Simulation summary

| crystal | symmetry | method | remark | mixing energy relative to KNaCdSnS$_4$ and KNaCdPbS$_4$ in the I$\bar{4}$ structure [meV per atom] |
|---|---|---|---|---|
| K$_3$Na$_3$Cd$_3$SnPb$_2$S$_{12}$ | C2, no. 5 | TPSSh | doubtful: it includes the strain energy of another functional's geometry | 0.135 |
| K$_3$Na$_3$Cd$_3$Sn$_2$PbS$_{12}$ | C2, no. 5 | HSE06 | doubtful: it includes the strain energy of another functional's geometry | 0.159 |